1. an O vacancy with added S near the interface of amorphous SiO2 on amorphous InGaZnO4 (model 2), 0.5 Å into the amorphous InGaZnO4 from interface 1: HISS (remark: one site in one model; includes a wider rearrangement of the stack; the same calculation in HSE06 missed its lab check) transition level above valence band of amorphous InGaZnO4 (+2/0) 1.85 eV
2. O vacancy with 2 neighboring O replaced by 2 N, near the a-Al2O3/a-InGaZnO4 interface, 0.4 Å into the amorphous Al2O3 from interface 2: DFT-HSE06 (remark: one site in one model; one charge is only metastable; the defect moves or rebonds away from this site; includes a wider rearrangement of the stack; an unsure charge correction; this method missed its lab check) transition level above valence band of amorphous InGaZnO4 (+2/+1) 2.99 eV, transition level above valence band of amorphous InGaZnO4 (+2/0) 2.83 eV